| Compound | System | Theory | Remark | Result |
|---|---|---|---|---|
| a 2-atom Au cluster on α-cristobalite SiO2(101) with 4.9 F per nm² | lowest form found, unreacted with the surface | rev-vdW-DF2 | the same calculation in r2SCAN+rVV10 missed its lab check | energy gain per atom on clustering of isolated adatoms (positive if clustering is favorable) 1.21 eV; detachment energy of one atom to an isolated adatom 2.42 eV; energy per atom above the bulk-metal reference 1.97 eV; E_bind per atom, free-atom reference (positive = stable) 1.40 eV |
| Mn_4/TiN(100) (clean surface) | lowest-energy structure found, unreacted with the surface | PBEsol | the same calculation in r2SCAN+rVV10 missed its lab check; a cluster changed between flat and heaped in this method | energy gain per atom on clustering of isolated adatoms (positive if clustering is favorable) 1.18 eV; detachment energy of one atom to an isolated adatom 2.42 eV; E_bind per atom, free-atom reference (positive = stable) 3.03 eV; energy to split into supported clusters of 2 and 2 atoms 2.18 eV |
| a 5-atom Ti cluster on bare Si(100), with buckled dimers (p(2×2)) | lowest form found, unreacted with the surface | r2SCAN+rVV10 | this method missed its lab check; an atom lies within the surface; a larger cell may hold a lower, longer shape; rests on an intact structure that is metastable against reacting with the surface; the flat form isn't level | energy gain per atom on clustering of isolated adatoms (positive if clustering is favorable) -0.15 eV; energy per atom above the bulk-metal reference -0.06 eV; E_bind per atom, free-atom reference (positive = stable) 4.94 eV; energy to split into supported clusters of 3 and 2 atoms 0.97 eV |